Simulation summary

Q: What does HSE06 give for Mn5P2Te2 [P-3m1]?
A: The volume is 20.8 Å3/atom.

Q: What does r²SCAN+rVV10 give for RbAgMgI4 [I222]?
A: The volume is 40.1 Å3/atom.